DFT results

Compound	Case	Method	Remark	Binding energy of the Ta 4f7/2 photoemission line (zero at the Fermi level, calibrated using one measured line) [eV]	Ta 4f7/2 CLS relative to the substrate component [eV]	ΔBE_initial(Ta 4f7/2) vs. substrate peak [eV]	Final-state (screening) contribution to the Ta 4f7/2 binding energy shift from the substrate line [eV]
clean Ta(110) surface	surface Ta atom (bonded to 10 Ta, and to Cl of the adsorbate; 0.1 Å above the adsorbate-free surface's top heavy atom; one of 9 alike) beside the adsorbed product of the step WCl4* → WCl3* + Cl* (earlier: WCl5 dissociates at its bond to Cl), adsorption density 0.81 nm⁻²	r2SCAN ΔSCF on r2SCAN+rVV10 geometries	its lab check passed, but had no case like this; the product may have lower forms	22.04	0.48	0.55	-0.07